Computed values

Q: What does DFT-r2SCAN give for Ca2ZrPt3Ge4 (P-4m2)?
A: The resistivity × MFP, worst axis is 68.6 ×10⁻¹⁶ Ω m².

Q: What does DFT-r2SCAN give for IrPdZn5 (P4/mmm)?
A: The resistivity × MFP, worst axis is 12.7 ×10⁻¹⁶ Ω m².

Q: What does DFT-r2SCAN give for NbCo9Al2 (P4/mmm)?
A: The resistivity × MFP, worst axis is 30.2 ×10⁻¹⁶ Ω m² and the spin polarization P of the electric current is 43 %.

Task: estimate the DFT-r2SCAN result for Rh2RuIrSe8 (P2/m).
Answer: resistivity × MFP, worst axis 19.7 ×10⁻¹⁶ Ω m²

Task: estimate the DFT-r2SCAN result for Ba2RhPdIn4 (Amm2).
Answer: resistivity × MFP, worst axis 22.6 ×10⁻¹⁶ Ω m²

Task: estimate the DFT-r2SCAN result for CoRh2Pd (R3m).
Answer: resistivity × MFP, worst axis 24.1 ×10⁻¹⁶ Ω m²

Task: estimate the DFT-r2SCAN result for MgAg5Au6 (Cmmm).
Answer: resistivity × MFP, worst axis 11.3 ×10⁻¹⁶ Ω m²

Q: What does DFT-r2SCAN give for CaPd6Ga4 (P-6m2)?
A: The resistivity × MFP, worst axis is 19.3 ×10⁻¹⁶ Ω m².

Task: estimate the DFT-r2SCAN result for TaW3Mo4 (Pmmm).
Answer: resistivity × MFP, worst axis 8.85 ×10⁻¹⁶ Ω m²

Task: estimate the r2SCAN+rVV10 result for Sc4SbTe3 (Cmmm).
Answer: resistivity × MFP, worst axis 18.6 ×10⁻¹⁶ Ω m²

Task: estimate the DFT-r2SCAN result for Lu3BC3 (Cmcm).
Answer: resistivity × MFP, worst axis 55.1 ×10⁻¹⁶ Ω m²

Task: estimate the DFT-r2SCAN result for Zr6FeAl2H10 (P-62c).
Answer: resistivity × MFP, worst axis 63.2 ×10⁻¹⁶ Ω m²

Q: What does DFT-r2SCAN give for LaPdIn2 (Cmcm)?
A: The resistivity × MFP, worst axis is 18.1 ×10⁻¹⁶ Ω m².

Q: What does DFT-r2SCAN give for ζ-CoZn13?
A: The resistivity × MFP, worst axis is 19.5 ×10⁻¹⁶ Ω m².

Q: What does DFT-r2SCAN give for AgInGa4 (C2/m)?
A: The resistivity × MFP, worst axis is 16.6 ×10⁻¹⁶ Ω m².

Q: What does DFT-r2SCAN give for MgRh3Ga2 (P6/mmm)?
A: The resistivity × MFP, worst axis is 25.8 ×10⁻¹⁶ Ω m².

Q: What does DFT-r2SCAN give for Mg2ZrNb3N6 (C2/m)?
A: The resistivity × MFP, worst axis is 31.1 ×10⁻¹⁶ Ω m².

Task: estimate the DFT-r2SCAN result for YAuZn11 (C2/m).
Answer: resistivity × MFP, worst axis 17.0 ×10⁻¹⁶ Ω m²

Task: estimate the DFT-r2SCAN result for CaLaMg4 (Imm2).
Answer: resistivity × MFP, worst axis 22.9 ×10⁻¹⁶ Ω m²

Q: What does DFT-r2SCAN give for La2MgPd3Zn4 (P-4m2)?
A: The resistivity × MFP, worst axis is 28.1 ×10⁻¹⁶ Ω m².

Task: estimate the DFT-r2SCAN result for Sc3Zn2Ga3 (Cmcm).
Answer: resistivity × MFP, worst axis 40.6 ×10⁻¹⁶ Ω m² and spin polarization P of the electric current 5 %

Task: estimate the DFT-r2SCAN result for Pd5ZnP (P4/mmm).
Answer: resistivity × MFP, worst axis 18.0 ×10⁻¹⁶ Ω m²

Q: What does DFT-r2SCAN give for CoPd6Zn5 (Immm)?
A: The resistivity × MFP, worst axis is 19.0 ×10⁻¹⁶ Ω m² and the spin polarization P of the electric current is 28 %.

Q: What does DFT-r2SCAN give for YCuAs2 (P4/nmm)?
A: The resistivity × MFP, worst axis is 311 ×10⁻¹⁶ Ω m².

Task: estimate the DFT-r2SCAN result for ScNb2Ga2 (P4/mbm).
Answer: resistivity × MFP, worst axis 25.2 ×10⁻¹⁶ Ω m² and spin polarization P of the electric current 11 %

Q: What does DFT-r2SCAN give for Ba2Pt3CuGa4 (P-4m2)?
A: The resistivity × MFP, worst axis is 37.0 ×10⁻¹⁶ Ω m².

Q: What does r2SCAN+rVV10 give for Cu3GaTe4 (R3m)?
A: The resistivity × MFP, worst axis is 31.5 ×10⁻¹⁶ Ω m².

Task: estimate the DFT-r2SCAN result for NbZnGa2 (P4/mmm).
Answer: resistivity × MFP, worst axis 11.9 ×10⁻¹⁶ Ω m²

Q: What does DFT-r2SCAN give for BaMgRhZn2 (P4/mmm)?
A: The resistivity × MFP, worst axis is 17.3 ×10⁻¹⁶ Ω m².

Task: estimate the DFT-r2SCAN result for MgAu2Zn2Ga2 (C2/m).
Answer: resistivity × MFP, worst axis 14.1 ×10⁻¹⁶ Ω m²

Task: estimate the DFT-r2SCAN result for YZn4 (I4/mmm).
Answer: resistivity × MFP, worst axis 23.0 ×10⁻¹⁶ Ω m²

Task: estimate the DFT-r2SCAN result for Ca2Pd7In12 (P-6).
Answer: resistivity × MFP, worst axis 37.7 ×10⁻¹⁶ Ω m²